DFT results

| Crystal | Space group | Case | Theory | Remark | Result |
|---|---|---|---|---|---|
| CoYSi2 (110) | Cmcm | non-spin-polarized | DFT-r2SCAN | - | work function Φ 3.3 eV |
| La2Zr2O7 | Fd-3m | face: (1 1 1) | DFT-r2SCAN | with most of the surface rearranged | proportion of the equilibrium crystal habit covered by {111} faces 0.0 % |
| Sn15Be16ReAs32 (111) | P-4 | - | DFT-r2SCAN | - | E_surf 0.9 J m-2 |
| Ga2MgTe2Se2 | C2 | - | r²SCAN+rVV10 | - | compression modulus 36 GPa |
| SrIn2P2 | P63/mmc | - | r²SCAN+rVV10 | - | magnetization M 0.0 μ_B/atom |
| In32P31N | P-43m | - | r²SCAN+rVV10 | - | volumetric mass density 4.80 g/cm3; signed distance to the hull of all other phases (positive above) 18 meV per atom; E_coh per atom 3.45 eV per atom |
| BiInO4 | P2/c | - | DFT-HSE06 | - | calculated direct gap E_g^dir 1.11 eV; calculated E_gap with SO coupling 1.15 eV |
| In15LaTe8Se16 | Cm | - | HSEsol | - | magnetization M 0.0 μ_B/atom |